Simulation summary

Calculations on the reaction AlCl3F* → AlCl2F* + Cl* on Al-terminated D023-ZrAl3(110) with rev-vdW-DF2 (remark: this method puts whole depositions too far uphill) yield a reaction energy (each species adsorbed separately) of -0.46 eV.
With r2SCAN meta-GGA, we obtain for diffusion of the Co vacancy along the coincidence interface of B20 CoSi(001) with Ru(0001) (matched at 5:15 surface cells, rotated by 11.6°, Ru strained by 2.5% and -1.4%) (remark: this method missed its lab check; an idealized interface; the host has moments that may be an artifact; not relaxed in its magnetic state; r2SCAN probably overstates its magnetism; the interface was relaxed in a higher electronic state) a migration barrier (along [100]) of 2.39 eV and a migration barrier (along [010]) of 2.39 eV.
With rev-vdW-DF2, we obtain for the band of the antisymmetric deformation of CH3 bonded to Si (mixed with the umbrella of CH3 bonded to N; 6 modes per cell) at the reacting site after the step SiMe3(NMe2) → SiMe3* + NMe2* on clean β-Ga<sub>2</sub>O<sub>3</sub>(010) surface (1.4 nm² cell) (remark: not checked against measurements; the product may have lower forms) an infrared intensity (per cell, field normal to the surface) of 7.0 km/mol.
Calculations on a Zn atom (bonded to 4 O; 2.99 Å from the defect) at interstitial H (charge +1; as a hydroxyl; nearest metals Ga at 2.5 Å, In at 2.6 Å, In at 2.7 Å, Ga at 2.9 Å and Zn at 3.0 Å) in amorphous 1:1:2 indium-gallium-zinc oxide with r2SCAN meta-GGA (remark: not checked against measurements; a learned potential made the glass; without the cell's charged background, about 0.2 eV higher per unit of positive charge; with the core hole its sign may differ) yield an initial-state Zn 1s binding-energy shift (relative to its element's mean in the defect-free film) of -0.11 eV and an initial-state Zn 1s binding-energy shift (relative to the same atom without the defect) of 0.09 eV.
Calculations on Ca at the Al position complexed with Mg at the Al position in wurtzite AlN (charge 0, spin 1, about Cs symmetry, nucleus: N with 2 Al at 1.87 Å, 1 Mg at 2.06 Å and 1 Ca at 2.25 Å, 3.77 Å from the atom with the most spin) with HSE06 hybrid DFT (remark: the ground state is unsure) yield a net p spin on the atom (in its PAW sphere) of 0.485 electrons.
Calculations on the reaction O-H* + Ni(iPr-amd)2 → O-Ni(iPr-amd)* + HiPr-amd (first ligand exchange; iPr-amd = N,N'-diisopropylacetamidinato) on monoclinic HfO<sub>2</sub>(-111) with hydroxyl coverages of 2.3 OH/nm² (terminal) and 2.3 OH/nm² (bridging) (1.31 nm² cell) with HSE06-D3(BJ)//r2SCAN+rVV10 (remark: not checked against measurements; crowded by its periodic images) yield an adsorption energy before reaction (negative if bound) of -2.14 eV.
Calculations on Al at the Si position complexed with a F interstitial defect in low quartz (SiO<sub>2</sub>) (net spin 0 μB at charge 0 and 1 μB at charge -1) with r2SCAN meta-GGA (remark: the same atoms are lower as another defect; this method missed its lab check) yield a transition level above valence band (0/-1) of 1.36 eV and a transition level below conduction band (0/-1) of 5.25 eV.
With PBEsol ΔSCF on r2SCAN+rVV10 geometries, we obtain for a surface O atom (bonded to H and Ti, and to Ti of the adsorbate; donating an H bond to O; 0.2 Å below the adsorbate-free surface's top heavy atom) beside the adsorbed product of the step O-H* + TiF4 → O-TiF3* + HF on hydroxylated anatase TiO<sub>2</sub>(001) surface (4.7 terminal OH/nm²) (coverage 0.78 per nm²) (remark: its lab check passed, but had no case like this; the real surface's full reconstruction is left out; the product may have lower forms) a core-level O 1s binding energy (from the vacuum level of the adsorbate-free surface, calibrated to one measured line) of 536.82 eV and a core-level O 1s binding-energy shift (relative to the substrate's own line) of 1.13 eV.
Calculations on the reaction CH3CH(CH3)OH* → CH3C(CH3)OH* + H* on Ru(0001) precovered with 1.3 dmpd per nm² (1.59 nm² cell, dmpd: 2,4-dimethylpentadienyl) with harmonic transition-state theory on rev-vdW-DF2 (remark: this method missed its lab check on clean surfaces' barriers; any barrier to entering the layer is left out; may be too fast, as any rise to the separated fragments isn't counted) yield a log10 of the reaction probability per collision from the gas (300 °C, if the layer doesn't block it) of -3.9.
With DD-RSH-CAM, we obtain for Ru at the Al position in Al<sub>7</sub>BN<sub>8</sub> (Cm) (an ordered alloy, on the 4b site with 4 N neighbours at a mean 1.90 Å) (remark: a charge may not be stable; the carriers may be the host's own) a lowest stable charge of -4 e.
With HSE06 hybrid DFT, we obtain for Zr substituting for B in free-standing single-layer h-BN (remark: the electrons may not be bound; the conduction band edge is a weakly bound state; such values missed their lab check) a transition level below conduction band (0/-1) of 0.30 eV.
Calculations on an O vacancy near the interface of Al2O3 on As-terminated GaAs(001) (4.7 Å into the amorphous Al2O3 from interface 1, the upper As-terminated (001) face of GaAs against Al2O3, at a site bonded to 2 Al) with TASK (remark: one site in one model; one charge is only metastable; the same calculation in HSE06 missed its lab check) yield a transition level above valence band of GaAs (+1/0) of -0.99 eV.
Calculations on acidic Si–O hydrolysis (cluster: Si(OH)<sub>3</sub>-OSi(OSiH<sub>3</sub>)<sub>3</sub>, model for: SiO<sub>2</sub>, etchant: aq. H<sub>3</sub>O⁺) (3 further explicit waters, etchant at 1 mol/L, associative path) with ωB97M-V/SMD//B3LYP-D4 (remark: this method missed its lab check; probably too high, as the hydronium must stay beside the bond) yield an electronic energy of the reactant complex relative to the separated reactants of -42.4 kJ/mol, an electronic energy of the first transition state relative to the separated reactants (Si-O forms and H transfer) of 7.6 kJ/mol, an electronic energy of the intermediate relative to the separated reactants (adduct) of 6.8 kJ/mol, an electronic energy of the second transition state relative to the separated reactants (Si-O breaks and H transfer) of 14.3 kJ/mol and an electronic energy of the product complex relative to the separated reactants of -16.2 kJ/mol.
With r2SCAN meta-GGA, we obtain for a Si dangling bond with N_3 back-bonding and an added F, near the Si<sub>3</sub>N<sub>4</sub>-on-GaN(1-100) interface (4.5 Å into the amorphous Si3N4 from interface 1) (remark: one site in one model; the site was built around H, so may be tight; a lower structure may be missing; not checked against measurements) a passivation reaction energy (negative if exothermic) exchanging atoms with F2 molecules (Fermi level at mid-gap of GaN) of -4.12 eV and a passivation reaction energy (negative if exothermic) from HF, releasing 1/2 H2 (Fermi level at mid-gap of GaN) of -1.31 eV.
With HSE06 hybrid DFT, we obtain for Mg at the Al position complexed with Si at the Al position in alpha-Al<sub>2</sub>O<sub>3</sub> (R-3c) (charge +1, spin 1/2, about C1 symmetry, nucleus: Al with 6 O at 1.83 to 2.05 Å, 2.05 Å from the atom with the most spin) (remark: the isotropic part lacks core polarization) a principal ²⁷Al hyperfine value (smallest in size) of -7.54 MHz, a principal ²⁷Al hyperfine value (middle in size) of -9.90 MHz and a principal ²⁷Al hyperfine value (largest in size) of -10.3 MHz.
With RPBE on rescaled rev-vdW-DF2 geometries, we obtain for outward diffusive transport of O at the mixed Si–Ti termination of Ti<sub>5</sub>Si<sub>3</sub>(0001) (2.1 O atoms/nm², from its most stable site up to 2.15 Å deep to that on the surface) (remark: not checked against measurements) an overall barrier (without zero-point energy) of 1.21 eV.